According to PBEsol, MgNiO₂ (magnesium nickel oxide) (space group R3̄m) has a net moment of 0.00 μB per atom.

At the PBEsol level, the Rh-Co compound RhCo₆ (space group Cmcm) (remark: doubtful) shows a net moment of 1.58 μB per atom.

According to r2SCAN, the Fe-Co-Ni compound Fe₂Co₂Ni (space group C2/m) has a net moment of 1.99 μB per atom.

At the PBE level, TiZr₂VN₄ (titanium zirconium vanadium nitride) (space group P4mm) shows a net moment of 0.16 μB per atom.

At the PBEsol level, LaVO3 (space group Pnma) (+0.5% biaxial strain in the (001) plane) shows a net moment of 0.40 μB per atom.

According to PBEsol, the Co-Ag-Cu-Al compound CoAgCuAl (space group I4̄m2) (+2% (001) biaxial strain, out-of-plane dimension fixed) has a net moment of 0.00 μB per atom.

According to WC, NiTiF₆ (nickel titanium fluoride) (space group Fm3̄m) (with the lattice vectors of NiZrF₆) has a net moment of 0.25 μB per atom.

At the PBEsol level, the Co-Cu-Ga compound Co₃Cu₄Ga (space group P3m1) shows a net moment of 0.59 μB per atom.

According to LDA, Ba₂ZrMoO₆ (barium zirconium molybdenum oxide) (space group Fm3̄m) (uniaxially strained by -3.6% along [111], zero transverse strain) has a net moment of 0.00 μB per atom.

According to PBEsol, Pr₂O₃ (praseodymium oxide) (space group P3̄m1) (-1% axial strain in the [0001] direction) has a net moment of 0.80 μB per atom.

According to PBE, LiMnF3 (space group Pccn) has a net moment of 1.00 μB per atom.

At the BLYP level, Fe₃NiN (iron nickel nitride) (space group Pm3̄m) (+1.5% axial strain in the [110] direction) shows a net moment of 1.56 μB per atom. Measurements on unstrained Fe3NiN (Pm-3m) find a saturation moment per atom of 1.44 μB.